Relaxed structures from a DFT study of interstitial H near the interface of SiO2 on the polar faces of 4H-SiC (model 3)

They can include metastable forms and reference structures, such as a clean host or a free molecule. Learned potentials proposed many of the starting structures, and made any amorphous part.

A periodic cell (C91H9O62Si119, charge -1), relaxed in r2SCAN:
281
Lattice="11.0972 0 0 -0.4268 11.089 0 -0.2774 0.1456 26.3739" pbc="T T T"
C 4.113 4.505 0.605
C 3.268 7.491 0.576
C 0.032 0.059 0.734
C 8.026 0.798 0.655
C 5.022 1.533 0.687
C 1.952 2.191 0.739
C 10.123 3.02 0.711
C 7.123 3.772 0.658
C 1.149 5.229 0.731
C 6.306 6.717 0.746
C 5.501 9.655 0.663
C 9.29 5.976 0.766
C 0.329 8.181 0.776
C 8.505 8.985 0.8
C 2.41 10.417 0.829
Si 3.709 2.76 1.227
Si 9.766 1.271 1.26
Si 6.731 2.035 1.296
Si 0.72 3.506 1.322
Si 8.84 4.251 1.299
Si 5.842 4.99 1.294
Si 2.859 5.748 1.259
Si -0.111 6.464 1.35
Si 8.023 7.21 1.329
Si 5.006 7.949 1.287
Si 7.17 10.191 1.35
Si 4.183 10.892 1.272
Si 2.025 8.664 1.361
Si 10.223 9.452 1.391
Si 1.619 0.55 1.607
C 9.727 1.283 3.185
C 6.724 2.028 3.184
C 3.719 2.766 3.154
C 0.744 3.505 3.214
C 8.851 4.244 3.195
C 5.856 4.987 3.182
C 2.88 5.737 3.168
C -0.102 6.466 3.234
C 8.014 7.222 3.214
C 5.006 7.947 3.184
C 2.037 8.672 3.247
C 7.164 10.169 3.222
C 4.166 10.894 3.186
C 10.174 9.432 3.268
C 1.611 0.549 3.396
Si 6.3 0.303 3.837
Si 8.437 2.516 3.824
Si 5.434 3.262 3.81
Si 2.456 4.007 3.819
Si 10.562 4.742 3.847
Si 7.574 5.481 3.826
Si 4.581 6.222 3.823
Si 6.721 8.438 3.836
Si 3.342 1.053 3.876
Si 0.309 1.799 3.895
Si 1.606 6.95 3.861
Si 9.723 7.702 3.867
Si 3.741 9.174 3.851
Si 0.765 9.892 3.934
Si 8.877 10.659 3.861
C 6.302 0.299 5.729
C 8.438 2.518 5.722
C 5.443 3.261 5.708
C 2.464 4.005 5.721
C 10.572 4.745 5.74
C 7.579 5.481 5.721
C 4.588 6.222 5.718
C 6.723 8.433 5.729
C 3.741 9.178 5.745
C 3.331 1.05 5.76
C 0.322 1.793 5.773
C 1.611 6.956 5.752
C 9.72 7.701 5.756
C 0.762 9.906 5.805
C 8.87 10.653 5.751
Si 6.725 2.027 6.344
Si 5.868 4.989 6.345
Si 1.613 0.558 6.4
Si 9.714 1.29 6.377
Si 3.744 2.778 6.364
Si 0.759 3.519 6.378
Si 8.865 4.25 6.351
Si 2.889 5.726 6.369
Si -0.096 6.47 6.383
Si 8.009 7.206 6.362
Si 5.016 7.942 6.367
Si 2.043 8.675 6.404
Si 10.144 9.421 6.406
Si 7.158 10.154 6.366
Si 4.174 10.899 6.379
C 9.721 1.286 8.249
C 6.725 2.023 8.223
C 3.74 2.776 8.243
C 8.875 4.255 8.229
C 5.868 4.989 8.228
C 8.017 7.208 8.241
C 7.161 10.145 8.249
C 1.611 0.559 8.289
C 0.767 3.518 8.262
C 2.888 5.729 8.256
C -0.089 6.48 8.269
C 5.015 7.938 8.251
C 2.041 8.68 8.288
C 10.148 9.425 8.292
C 4.168 10.896 8.258
Si 7.162 3.755 8.837
Si 10.995 0.063 8.927
Si 8.012 0.787 8.861
Si 5.01 1.54 8.876
Si 2.046 2.288 8.917
Si 10.151 3.011 8.871
Si 4.158 4.493 8.887
Si 1.184 5.245 8.907
Si 9.3 5.987 8.884
Si 6.314 6.717 8.869
Si 3.312 7.444 8.921
Si 0.335 8.202 8.941
Si 8.447 8.919 8.921
Si 5.45 9.661 8.888
Si 2.465 10.406 8.919
C 8.009 0.776 10.726
C 10.155 3.004 10.744
C 7.17 3.753 10.697
C 6.324 6.719 10.74
C -0.105 0.072 10.831
C 5.002 1.537 10.758
C 2.052 2.294 10.82
C 4.151 4.493 10.775
C 1.178 5.25 10.799
C 9.315 5.994 10.768
C 3.304 7.439 10.822
C 8.461 8.91 10.828
C 5.45 9.653 10.768
C 2.465 10.411 10.809
C 0.343 8.217 10.851
Si 6.729 2.02 11.3
Si 8.887 4.255 11.319
Si 5.884 4.988 11.305
Si 1.616 0.564 11.441
Si 9.675 1.303 11.417
Si 0.747 3.525 11.408
Si 5.03 7.921 11.402
Si 7.163 10.144 11.395
Si 4.182 10.891 11.412
Si 3.769 2.783 11.475
Si 2.874 5.71 11.47
Si -0.084 6.489 11.459
Si 8.019 7.172 11.46
Si 2.057 8.701 11.498
Si 10.158 9.443 11.511
C 6.725 1.994 13.112
C 8.919 4.27 13.141
C 5.872 4.988 13.111
C 1.62 0.598 13.321
C 9.63 1.318 13.324
C 0.723 3.533 13.282
C 5.034 7.877 13.257
C 7.16 10.125 13.251
C 4.204 10.881 13.291
C 2.864 5.687 13.412
C -0.06 6.505 13.367
C 8.017 7.135 13.396
C 2.085 8.728 13.422
C 3.803 2.788 13.453
C 10.169 9.472 13.46
Si 6.342 0.319 13.808
Si 0.251 1.809 13.828
Si 3.379 1.024 13.932
Si 8.297 2.663 13.863
Si 5.662 3.311 13.897
Si 10.534 4.782 13.884
Si 7.543 5.284 13.89
Si 4.637 6.138 13.85
Si 6.716 8.39 13.915
Si 2.401 3.93 14.039
Si 1.653 7.007 14.03
Si 9.717 7.702 14.019
Si 3.869 9.143 14.008
Si 8.8 10.681 13.976
Si 0.819 9.999 14.066
C 7.18 3.741 15.11
O 6.487 0.484 15.423
O 0.089 1.89 15.436
O 4.793 5.796 15.432
O 10.291 4.884 15.52
H 9.735 7.678 15.501
O 6.617 8.428 15.499
O 3.428 0.85 15.557
O 4.187 9.069 15.601
O 8.562 10.753 15.605
O 2.053 3.656 15.673
O 1.737 7.176 15.669
O 1.014 10.254 15.712
H 7.181 3.724 16.195
Si 1.009 2.661 16.509
Si 7.206 11.068 16.469
Si 2.394 0.174 16.606
Si 5.495 8.76 16.792
Si 4.854 5.954 17.035
Si 10.601 4.917 17.107
Si 1.933 6.811 17.237
O 1.693 1.465 17.326
O 7.927 1.26 17.427
O 5.77 7.19 17.411
O 6.606 9.909 17.379
O -0.01 3.425 17.505
O 3.332 6.112 17.541
O 0.751 5.796 17.559
O 5.384 4.577 17.699
H 4.509 9.059 17.838
O 2.652 10.573 17.877
O 9.397 5.553 17.986
O 1.76 7.932 18.395
Si 7.602 1.635 18.938
O 7.036 3.145 19.085
Si 5.682 4.026 19.175
Si 9.619 6.28 19.436
O 10.485 7.66 19.469
Si 2.503 10.56 19.48
O 6.523 0.655 19.679
O 4.444 3.124 19.699
Si 0.884 8.243 19.723
O 8.998 1.549 19.766
O 1.078 9.855 19.884
O 8.156 6.655 19.977
O 2.967 0.959 20.136
O 3.732 9.666 20.051
O 5.911 5.247 20.211
O 10.403 5.17 20.348
O 5.848 7.885 20.454
Si 6.722 6.551 20.698
Si 3.819 2.148 20.828
Si 4.761 8.929 21.047
O 1.386 7.627 21.155
Si 6.279 0.566 21.288
Si 9.044 1.665 21.365
O 5.009 1.473 21.701
O 9.396 3.167 21.798
Si 10.326 4.479 21.802
O 5.612 10.124 21.762
O 2.925 3.022 21.851
O 10.135 0.662 22.001
O 7.602 1.209 21.977
O 2.773 5.676 22.101
O 3.854 8.073 22.075
O 7.045 6.352 22.291
Si 2.478 7.261 22.289
O 0.662 4.134 22.448
Si 2.261 4.246 22.653
O 9.586 5.528 22.762
O 8.731 9.648 23.243
Si 8.186 5.995 23.367
Si 9.499 11.062 23.435
O 2.017 7.588 23.854
O -0.129 11.016 24.109
O 2.646 4.221 24.248
O 8.622 7.277 24.233
Si 8.045 8.744 24.396
O 9.031 0.831 24.466
O 7.681 4.953 24.471
O 6.439 8.637 24.515
O 7.159 2.448 24.646
O 5.226 4.08 24.61
O 3.95 9.121 24.68
O 5.948 11.123 24.66
O 4.088 6.405 24.757
Si 3.169 7.731 25.037
Si 3.892 4.825 25.113
Si 7.59 1.005 25.176
Si 6.724 3.881 25.179
Si 5.373 9.691 25.181
Si 0.819 0.395 25.553
O 1.359 1.97 25.692
O 8.554 9.411 25.773
O 1.744 10.554 25.777
H 4.748 1.662 25.962
H 9.883 3.187 25.986
H 0.824 5.368 26.006
H 9.043 6.141 26.049
H 6.049 6.859 26.025
H 0.052 8.34 26.052

A periodic cell (C91H9O62Si119, charge -1), relaxed in r2SCAN:
281
Lattice="11.0972 0 0 -0.4268 11.089 0 -0.2774 0.1456 26.3739" pbc="T T T"
C 4.127 4.511 0.614
C 3.271 7.496 0.592
C 0.034 0.062 0.74
C 8.029 0.798 0.663
C 5.025 1.535 0.689
C 1.956 2.193 0.741
C 10.127 3.021 0.719
C 7.133 3.774 0.673
C 1.154 5.231 0.737
C 5.508 9.655 0.673
C 9.295 5.976 0.785
C 6.311 6.718 0.756
C 0.33 8.182 0.781
C 8.506 8.991 0.808
C 2.41 10.419 0.833
Si 3.713 2.763 1.223
Si 9.767 1.271 1.261
Si 6.735 2.036 1.297
Si 0.724 3.507 1.323
Si 8.845 4.251 1.31
Si 5.849 4.991 1.302
Si 2.865 5.751 1.261
Si 8.027 7.213 1.333
Si 5.009 7.951 1.293
Si 4.186 10.892 1.27
Si -0.107 6.465 1.356
Si 2.026 8.666 1.366
Si 10.225 9.455 1.392
Si 7.171 10.193 1.358
Si 1.62 0.553 1.608
C 9.725 1.282 3.19
C 6.722 2.027 3.189
C 3.717 2.766 3.156
C 0.742 3.504 3.219
C 8.851 4.242 3.207
C 5.856 4.986 3.191
C 2.879 5.736 3.174
C -0.101 6.465 3.242
C 8.012 7.222 3.221
C 5.006 7.947 3.192
C 7.161 10.168 3.232
C 4.163 10.893 3.189
C 2.034 8.672 3.255
C 10.172 9.431 3.273
C 1.609 0.549 3.4
Si 6.296 0.303 3.837
Si 8.434 2.514 3.826
Si 5.432 3.26 3.81
Si 2.454 4.006 3.819
Si 7.573 5.48 3.829
Si 4.579 6.22 3.825
Si 6.719 8.437 3.839
Si 3.339 1.053 3.875
Si 0.306 1.798 3.895
Si 10.56 4.741 3.85
Si 1.605 6.949 3.864
Si 9.721 7.701 3.869
Si 3.738 9.174 3.852
Si 0.762 9.891 3.935
Si 8.874 10.658 3.862
C 6.294 0.296 5.732
C 8.43 2.514 5.726
C 5.436 3.257 5.711
C 2.456 4.002 5.724
C 10.566 4.741 5.745
C 7.572 5.477 5.726
C 4.58 6.218 5.723
C 6.716 8.429 5.734
C 3.734 9.175 5.748
C 3.323 1.047 5.762
C 0.314 1.79 5.776
C 1.605 6.952 5.757
C 9.714 7.696 5.761
C 0.754 9.903 5.809
C 8.863 10.649 5.755
Si 6.717 2.023 6.343
Si 5.859 4.985 6.343
Si 1.604 0.555 6.397
Si 9.706 1.286 6.376
Si 3.735 2.775 6.362
Si 0.751 3.516 6.379
Si 8.857 4.244 6.351
Si 2.881 5.722 6.37
Si -0.102 6.466 6.383
Si 8.001 7.201 6.362
Si 5.008 7.937 6.365
Si 2.034 8.671 6.404
Si 10.137 9.416 6.405
Si 7.149 10.15 6.363
Si 4.165 10.896 6.376
C 9.707 1.279 8.25
C 6.712 2.017 8.225
C 3.725 2.771 8.243
C 8.863 4.247 8.232
C 5.854 4.983 8.229
C 8.005 7.2 8.244
C 7.147 10.139 8.249
C 1.597 0.554 8.289
C 0.753 3.513 8.267
C 2.875 5.722 8.26
C -0.099 6.473 8.272
C 5.002 7.931 8.253
C 2.027 8.674 8.291
C 10.136 9.417 8.293
C 4.154 10.891 8.257
Si 7.147 3.75 8.832
Si 10.979 0.056 8.923
Si 7.999 0.78 8.859
Si 4.995 1.535 8.869
Si 2.032 2.283 8.915
Si 10.138 3.002 8.872
Si 4.144 4.487 8.887
Si 1.172 5.238 8.912
Si 9.291 5.977 8.88
Si 6.299 6.709 8.865
Si 3.298 7.436 8.919
Si 0.321 8.193 8.941
Si 8.432 8.913 8.913
Si 5.435 9.655 8.881
Si 2.449 10.401 8.913
C 7.989 0.765 10.729
C 10.137 2.99 10.749
C 7.15 3.749 10.694
C 6.305 6.709 10.741
C 10.968 0.061 10.827
C 4.982 1.531 10.751
C 2.032 2.289 10.818
C 4.133 4.484 10.779
C 1.165 5.24 10.811
C 9.307 5.979 10.764
C 3.287 7.429 10.826
C 8.438 8.9 10.821
C 5.428 9.645 10.763
C 2.443 10.405 10.803
C 0.324 8.205 10.858
Si 6.709 2.017 11.285
Si 8.868 4.242 11.312
Si 5.863 4.979 11.306
Si 1.59 0.56 11.429
Si 9.654 1.288 11.425
Si 0.727 3.515 11.415
Si 8.01 7.154 11.435
Si 5.01 7.914 11.392
Si 7.139 10.133 11.386
Si 4.159 10.888 11.393
Si 3.747 2.773 11.472
Si 2.861 5.7 11.481
Si -0.096 6.475 11.471
Si 2.038 8.696 11.49
Si 10.131 9.432 11.5
C 6.702 1.994 13.092
C 8.892 4.251 13.131
C 5.845 4.98 13.118
C 1.582 0.592 13.298
C 9.598 1.296 13.347
C 0.694 3.521 13.291
C 5.013 7.877 13.261
C 7.122 10.106 13.256
C 4.179 10.883 13.272
C 2.855 5.676 13.438
C -0.072 6.486 13.394
C 8.013 7.106 13.357
C 2.066 8.728 13.415
C 10.129 9.453 13.44
C 3.776 2.772 13.451
Si 6.311 0.331 13.78
Si 0.224 1.797 13.845
Si 6.725 8.347 13.847
Si 3.332 1.009 13.924
Si 8.269 2.65 13.862
Si 5.633 3.296 13.892
Si 10.495 4.758 13.902
Si 7.522 5.26 13.883
Si 4.625 6.133 13.869
Si 2.375 3.912 14.048
Si 1.648 7.006 14.05
Si 9.7 7.685 14.011
Si 3.841 9.161 13.966
Si 0.766 9.994 14.032
Si 8.764 10.652 13.987
C 7.149 3.724 15.109
O 6.458 0.556 15.393
O 3.352 0.776 15.53
O 0.064 1.892 15.452
O 10.157 4.814 15.524
O 4.876 5.914 15.47
H 9.684 7.674 15.492
O 6.691 8.23 15.467
O 4.23 9.138 15.586
O 8.455 10.644 15.616
O 2.043 3.627 15.671
O 1.82 7.239 15.671
O 0.874 10.255 15.656
H 7.15 3.716 16.194
Si 1.008 2.641 16.532
Si 5.536 8.726 16.501
Si 7.119 11.082 16.457
Si 2.307 0.097 16.589
Si 10.504 4.896 17.111
Si 4.705 6.008 17.073
Si 1.886 6.764 17.233
O 1.683 1.425 17.324
O 6.305 9.928 17.27
O 3.164 5.809 17.434
O 0.577 5.909 17.409
O 7.979 1.165 17.457
O 0.013 3.449 17.518
O 5.194 7.503 17.498
O 2.5 10.308 17.729
O 5.497 4.825 17.809
O 9.354 5.513 18.073
O 1.902 7.776 18.465
H 4.422 0.433 18.889
Si 7.651 1.617 18.959
O 6.948 3.066 18.984
Si 5.68 4.041 19.219
O 10.597 7.679 19.449
Si 2.802 10.706 19.354
Si 9.702 6.318 19.482
O 6.732 0.514 19.696
O 4.381 3.189 19.661
Si 1.016 8.317 19.731
O 9.045 1.708 19.783
O 1.29 9.885 19.823
O 3.804 9.477 19.97
O 8.241 6.7 20.054
O 2.778 0.983 20.314
O 6.06 5.16 20.326
O 10.471 5.194 20.393
O 5.902 7.812 20.534
Si 3.785 2.142 20.792
Si 6.815 6.513 20.787
Si 4.791 8.885 21.063
O 1.41 7.666 21.195
Si 6.325 0.535 21.27
Si 9.058 1.728 21.394
O 5.068 1.488 21.558
Si 10.395 4.499 21.846
O 5.622 10.11 21.776
O 3.057 3.074 21.908
O 9.411 3.22 21.876
O 10.134 0.691 22.005
O 7.618 1.238 21.985
O 2.788 5.708 22.14
O 3.898 8.075 22.149
Si 2.497 7.295 22.316
O 7.142 6.323 22.374
O 0.724 4.096 22.462
Si 2.321 4.26 22.675
O 9.711 5.574 22.83
O 8.728 9.655 23.253
Si 8.295 5.987 23.436
Si 9.498 11.074 23.428
O 2.014 7.606 23.887
O -0.135 11.015 24.114
O 2.681 4.239 24.282
O 8.662 7.288 24.309
Si 8.054 8.75 24.411
O 9.037 0.845 24.47
O 7.81 4.908 24.518
O 6.448 8.623 24.53
O 5.288 4.167 24.613
O 7.127 2.438 24.666
O 3.948 9.143 24.709
O 5.963 11.112 24.666
O 4.106 6.439 24.786
Si 3.926 4.856 25.122
Si 3.169 7.751 25.051
Si 7.595 1.002 25.178
Si 6.765 3.893 25.19
Si 5.384 9.686 25.186
Si 0.818 0.398 25.551
O 1.359 1.972 25.697
O 8.541 9.445 25.785
O 1.74 10.555 25.785
H 4.755 1.663 25.963
H 9.881 3.191 25.994
H 0.829 5.371 26.011
H 6.05 6.861 26.036
H 9.051 6.137 26.07
H 0.056 8.338 26.057

A periodic cell (C91H9O62Si119, charge +1), relaxed in r2SCAN:
281
Lattice="11.0972 0 0 -0.4268 11.089 0 -0.2774 0.1456 26.3739" pbc="T T T"
C 4.111 4.485 0.601
C 3.26 7.475 0.589
C 0.026 0.041 0.749
C 8.019 0.777 0.671
C 5.017 1.514 0.697
C 10.116 3.001 0.728
C 7.124 3.755 0.673
C 1.141 5.209 0.743
C 5.496 9.634 0.676
C 1.946 2.172 0.751
C 9.284 5.956 0.793
C 6.299 6.698 0.759
C 0.32 8.162 0.791
C 8.496 8.972 0.821
C 2.403 10.399 0.844
Si 3.703 2.741 1.228
Si 9.759 1.251 1.27
Si 6.725 2.017 1.303
Si 0.713 3.486 1.331
Si 8.835 4.231 1.317
Si 5.837 4.97 1.298
Si 2.853 5.728 1.259
Si 8.015 7.193 1.34
Si 4.998 7.93 1.297
Si 4.177 10.873 1.279
Si -0.118 6.445 1.363
Si 2.016 8.646 1.372
Si 10.215 9.435 1.403
Si 7.16 10.173 1.367
Si 1.612 0.532 1.619
C 9.715 1.263 3.201
C 6.713 2.009 3.199
C 3.709 2.748 3.165
C 0.732 3.485 3.229
C 8.84 4.224 3.216
C 5.845 4.967 3.194
C 2.871 5.717 3.178
C 8.001 7.204 3.231
C 4.996 7.928 3.2
C 7.151 10.15 3.243
C 4.156 10.875 3.201
C -0.111 6.447 3.252
C 2.026 8.652 3.263
C 10.162 9.412 3.284
C 1.6 0.53 3.412
Si 6.287 0.285 3.846
Si 8.425 2.496 3.833
Si 5.423 3.243 3.815
Si 2.445 3.987 3.822
Si 7.562 5.462 3.833
Si 4.57 6.202 3.827
Si 6.709 8.419 3.847
Si 3.331 1.034 3.882
Si 0.296 1.779 3.902
Si 10.55 4.723 3.855
Si 1.597 6.929 3.867
Si 9.711 7.682 3.876
Si 3.729 9.155 3.859
Si 0.753 9.871 3.941
Si 8.865 10.639 3.87
C 6.287 0.281 5.748
C 8.422 2.498 5.739
C 5.429 3.241 5.724
C 2.448 3.985 5.735
C 7.563 5.462 5.737
C 4.573 6.201 5.733
C 6.707 8.414 5.749
C 3.315 1.029 5.776
C 0.304 1.772 5.788
C 10.556 4.726 5.755
C 1.598 6.935 5.766
C 9.703 7.679 5.774
C 3.727 9.157 5.762
C 0.745 9.883 5.819
C 8.853 10.632 5.769
Si 6.71 2.008 6.349
Si 5.853 4.969 6.348
Si 1.594 0.534 6.398
Si 9.696 1.268 6.383
Si 3.728 2.758 6.366
Si 0.741 3.5 6.377
Si 8.848 4.229 6.355
Si 2.874 5.705 6.372
Si -0.11 6.45 6.386
Si 7.991 7.186 6.369
Si 5.001 7.92 6.374
Si 2.027 8.653 6.408
Si 10.127 9.399 6.411
Si 7.142 10.135 6.373
Si 4.158 10.878 6.383
C 6.707 2.005 8.243
C 8.855 4.234 8.246
C 5.85 4.968 8.247
C 1.586 0.532 8.297
C 9.696 1.263 8.268
C 3.719 2.755 8.262
C 0.743 3.5 8.271
C 2.87 5.708 8.273
C -0.104 6.46 8.283
C 7.995 7.187 8.264
C 4.997 7.914 8.275
C 2.022 8.658 8.305
C 10.127 9.402 8.309
C 7.141 10.127 8.273
C 4.149 10.874 8.274
Si 7.143 3.738 8.841
Si 7.989 0.768 8.873
Si 4.994 1.516 8.87
Si 2.013 2.261 8.895
Si 10.13 2.987 8.87
Si 4.141 4.478 8.885
Si 1.166 5.224 8.91
Si 9.286 5.968 8.881
Si 6.293 6.691 8.88
Si 3.292 7.423 8.927
Si 0.315 8.182 8.946
Si 8.426 8.899 8.928
Si 5.43 9.638 8.893
Si 2.442 10.384 8.918
Si 10.542 11.128 8.93
C 7.152 3.74 10.722
C 7.977 0.758 10.767
C 4.985 1.517 10.771
C 1.999 2.26 10.804
C 10.13 2.976 10.752
C 4.136 4.473 10.798
C 1.163 5.226 10.817
C 9.306 5.975 10.77
C 6.3 6.689 10.782
C 3.283 7.416 10.846
C 5.426 9.629 10.786
C 2.438 10.391 10.82
C 10.527 11.136 10.848
C 0.321 8.201 10.872
C 8.433 8.889 10.852
Si 6.712 2.014 11.303
Si 8.882 4.241 11.306
Si 5.87 4.963 11.327
Si 1.575 0.532 11.436
Si 9.65 1.282 11.436
Si 3.697 2.746 11.379
Si 0.715 3.503 11.404
Si 5.003 7.901 11.412
Si 7.133 10.118 11.409
Si 4.154 10.866 11.4
Si 2.854 5.691 11.484
Si -0.096 6.473 11.463
Si 8.014 7.142 11.454
Si 2.033 8.681 11.504
Si 10.129 9.421 11.526
C 8.925 4.258 13.121
C 6.693 2.027 13.186
C 5.86 4.932 13.219
C 1.567 0.564 13.322
C 0.687 3.504 13.284
C 5.016 7.859 13.29
C 7.117 10.103 13.287
C 4.174 10.868 13.289
C 9.582 1.298 13.367
C 3.674 2.734 13.375
C -0.065 6.491 13.379
C 8.011 7.088 13.389
C 2.069 8.711 13.448
Si 5.398 3.222 13.545
C 2.855 5.66 13.455
C 10.13 9.449 13.495
Si 6.298 0.309 13.821
Si 3.307 0.972 13.909
Si 0.215 1.784 13.85
Si 8.321 2.69 13.902
Si 10.532 4.769 13.887
Si 7.59 5.246 13.93
Si 4.611 6.133 13.913
Si 6.727 8.338 13.875
Si 2.334 3.914 14.04
Si 9.707 7.672 14.034
Si 3.84 9.142 13.992
Si 8.759 10.653 14.023
Si 1.637 6.989 14.059
Si 0.782 9.973 14.087
C 7.616 3.848 15.335
O 6.439 0.559 15.424
O 3.395 0.855 15.531
O 0.07 1.858 15.46
O 10.326 4.872 15.523
O 4.873 5.936 15.508
H 9.7 7.632 15.516
O 6.699 8.249 15.498
O 4.224 9.138 15.62
O 2.05 3.602 15.666
H 6.636 3.558 15.744
O 1.76 7.167 15.696
O 1.01 10.234 15.726
O 8.446 10.675 15.655
H 8.236 4.016 16.209
Si 0.999 2.629 16.531
Si 5.547 8.745 16.529
Si 7.108 11.104 16.491
Si 2.396 0.158 16.609
Si 10.558 4.895 17.128
Si 4.736 6.041 17.112
O 1.691 1.432 17.345
Si 1.888 6.752 17.263
O 6.295 9.952 17.309
O 7.913 1.214 17.479
O -0.01 3.414 17.517
O 3.201 5.865 17.511
O 5.222 7.532 17.541
O 0.648 5.836 17.582
O 5.548 4.845 17.8
O 2.748 10.534 17.811
O 9.346 5.518 18.005
O 1.851 7.872 18.421
Si 7.622 1.668 18.987
O 7.075 3.186 19.039
Si 5.754 4.098 19.225
Si 9.636 6.279 19.447
O 10.524 7.655 19.419
Si 2.604 10.534 19.432
O 4.493 3.166 19.624
O 6.542 0.682 19.7
Si 0.924 8.229 19.724
O 9.021 1.59 19.794
O 1.173 9.84 19.832
O 3.853 9.616 19.92
O 8.182 6.682 20
O 3.087 0.943 20.055
O 5.986 5.229 20.348
O 10.418 5.17 20.348
O 5.894 7.879 20.517
Si 3.865 2.183 20.765
Si 6.785 6.562 20.797
Si 4.789 8.936 21.054
O 1.369 7.627 21.168
Si 6.291 0.602 21.317
Si 9.07 1.684 21.404
O 5.04 1.548 21.683
O 2.933 3.055 21.744
O 9.424 3.186 21.833
Si 10.363 4.494 21.818
O 5.59 10.162 21.769
O 10.137 0.648 22.018
O 7.617 1.235 21.994
O 2.804 5.7 22.091
O 3.821 8.13 22.054
Si 2.475 7.275 22.301
O 0.704 4.141 22.432
O 7.123 6.39 22.373
Si 2.304 4.253 22.62
O 9.656 5.57 22.774
O 8.727 9.625 23.261
Si 8.267 5.99 23.435
Si 9.496 11.041 23.453
O 2.01 7.592 23.858
O -0.133 10.992 24.123
O 2.707 4.181 24.204
O 8.665 7.266 24.326
Si 8.049 8.728 24.427
O 9.028 0.822 24.472
O 7.782 4.889 24.487
O 6.442 8.601 24.527
O 5.282 4.138 24.604
O 7.128 2.415 24.666
O 3.949 9.107 24.689
O 5.956 11.089 24.666
O 4.07 6.402 24.761
Si 3.914 4.817 25.105
Si 3.158 7.726 25.051
Si 7.587 0.979 25.19
Si 6.758 3.869 25.19
Si 5.378 9.663 25.192
Si 0.815 0.377 25.566
O 1.353 1.952 25.705
O 8.528 9.431 25.796
O 1.738 10.533 25.794
H 4.746 1.64 25.972
H 9.872 3.17 26.003
H 0.809 5.349 26.017
H 6.04 6.844 26.038
H 9.04 6.117 26.078
H 0.042 8.319 26.067
